Calculations on a freestanding nanowire (growth direction [001], diameter 0.43 nm) of palladium monosilicide in Pnma (wire stoichiometry Pd$_{3}$Si$_{3}$, 6 atoms in the 1D unit cell) with PBEsol on rescaled r²SCAN geometries (remark: this method missed its lab check on elements' work functions; partly reconstructed from the ideal cut; counted from a Fermi level inside its gap) yield a work function of 4.41 eV.

Calculations on CO on RuAl(110) with mixed Al/Ru termination (supercell area of 1.01 nm²) with rev-vdW-DF2 yield a work function (11.8 per nm²) of 6.35 eV, a mean Bader charge per adsorbate (11.8 per nm²) of -0.28 e, a work function (12.8 per nm²) of 6.30 eV and a mean Bader charge per adsorbate (12.8 per nm²) of -0.31 e.

Calculations on a free-standing 1.4 nm thick (111) film of Ni in Fm-3m (7 atomic layers) with RPBE on rescaled PBEsol geometries (remark: this method missed its lab check on elements' work functions) yield a work function of 4.82 eV.

Calculations on F adlayer on θ-CuAl$_{2}$(101) (Al/Cu termination) (supercell area of 1.41 nm²) with rev-vdW-DF2 (remark: the surface itself rearranges; at best metastable in rev-vdW-DF2; may be far too high, as forms that rebuild the surface were set aside) yield a work function (12.8 per nm²) of 5.85 eV and a mean Bader charge per adsorbate (12.8 per nm²) of -0.91 e.

Calculations on initially unpassivated tungsten (110) surface with bromine adsorbed to an areal density of 3.5 atoms/nm² (0.85 nm² supercell) with rev-vdW-DF2//r²SCAN+rVV10 (remark: r2SCAN+rVV10 missed its lab check on level shifts) yield a work function of 4.41 eV and a change in work function from the unmodified surface of -0.59 eV.

Calculations on a self-supporting film (orientation (101), thickness 2.96 nm) of diplatinum silicide in I4/mmm (27 atomic layers, Pt termination top and bottom, bulk-truncated d$_{12}$(Pt–Si) = 0.82 Å) with PBEsol on rescaled r²SCAN geometries (remark: this method missed its lab check on elements' work functions) yield a work function of 5.04 eV.

With DFT-r2SCAN, we obtain for a free-standing 0.8 nm thick (11-20) film of Ni2Al3 in P-3m1 (4 atomic layers) (remark: this method missed its lab check on elements' work functions) a work function of 4.75 eV.

With rev-vdW-DF2//r²SCAN+rVV10, we obtain for initially bare Ag(111), after adsorbing 10.4 O per nm² (0.86 nm² cell) (remark: a rebuilt layer, which a real surface needn't reach; r2SCAN+rVV10 missed its lab check on level shifts) a work function of 5.26 eV and a change in work function from the unmodified surface of 0.53 eV.